{"formula": "B3 AlP", "case": "Ru dopant on an Al site, +1 charge state, 1 × 10²⁰ defects per cm³, at 300 K within the relaxation time approximation, excluding scattering by free carriers", "xc": "r2SCAN + T-matrix and Boltzmann transport", "remark": "this method missed its lab check on dopants that give free carriers; the defect's scattering is probably a little low", "frequency below which phonons contribute 50% of κL [THz]": 2.4, "phonon mean free path (MFP) at which cumulative κ reaches 50% of the total [nm]": 93}
{"formula": "monoclinic Ga2O3", "case": "Zn interstitial, +2 charge state, 1 × 10²⁰ defects per cm³, at 300 K within the relaxation time approximation, excluding scattering by free carriers", "xc": "HSE06 (partly with r2SCAN force constants) + T-matrix and Boltzmann transport", "remark": "the same calculation in r2SCAN missed its lab check on dopants that give free carriers; the defect's scattering is probably a little low", "frequency below which phonons contribute 50% of κL [THz]": 1.9, "phonon mean free path (MFP) at which cumulative κ reaches 50% of the total [nm]": 72}